{"formula": "AuNa2KO", "sg": "No. 123", "xc": "DFT (r2SCAN)", "remark": "doubtful: it includes the strain energy of another functional's geometry", "K3AuO–Na3AuO mixing energy (Pm-3m endmembers as reference) [meV per atom]": 28.93}
{"formula": "Au2Na5KO2", "sg": "No. 139", "xc": "DFT (r2SCAN)", "remark": "doubtful: it includes the strain energy of another functional's geometry", "K3AuO–Na3AuO mixing energy (Pm-3m endmembers as reference) [meV per atom]": 19.14}